scalar-relativistic r2SCAN gives the N–Cr pair (neutral atoms, isolated) (lowest unrestricted SCF solution located) an expectation value of S² (0.8 Å apart) of 3.75, an expectation value of S² (0.9 Å apart) of 3.75, an expectation value of S² (1 Å apart) of 3.76, an expectation value of S² (1.1 Å apart) of 3.76, an expectation value of S² (1.2 Å apart) of 3.77 and an expectation value of S² (1.3 Å apart) of 3.79.
r2SCAN+rVV10 predicts that vanadium on Mo's site in free-standing monolayer 2H-MoSe2 (remark: such values missed their lab check) has a transition level above valence band (+1/0) of -0.22 eV, a transition level below conduction band (+1/0) of 1.79 eV, a transition level relative to the vacuum level (+1/0) of -5.80 eV, a transition level above valence band (0/-1) of 0.50 eV, a transition level below conduction band (0/-1) of 1.07 eV and a transition level relative to the vacuum level (0/-1) of -5.08 eV.
RPBE//rev-vdW-DF2 gives CHCHCHC on O-precovered Rh(111) (6.0 O/nm²) (1.01 nm² of surface per periodic cell) (remark: the same calculation in rev-vdW-DF2 missed its lab check on clean surfaces) a formation energy (against CH4(g) and H2(g)) of 6.08 eV and a change in adsorption energy from the clean surface (positive if weaker) of 0.82 eV.
transition-state theory on HSE06-D3(BJ)//r2SCAN+rVV10 predicts that aniline adsorbed on aminated monoclinic HfO₂(001) surface with 3.8 NH₂ and 3.8 OH groups per nm² (all in bridging sites) (lateral cell area 1.06 nm², under 10 Pa of gas) (remark: not checked against measurements; the slab has a lower form) has a log10 of the equilibrium fractional coverage by the intact molecule, ignoring reactions (250 °C) of -4.1.